{"formula": "La3Cu2Al3", "sg": "P2_1/m, #11", "case": "zinc dopant on a copper site (Zn_Cu), sublattice concentration 1/8", "xc": "DFT-PBEsol", "ΔE_sub [eV]": -0.21}
{"formula": "Hf2Ti4In3", "sg": "C2/m", "case": "(100) surface, 20.7 Å film", "xc": "hybrid DFT (HSE06)", "D(E) averaged from about 0.2 eV below to about 0.2 eV above EF [states/eV per atom]": 0.543}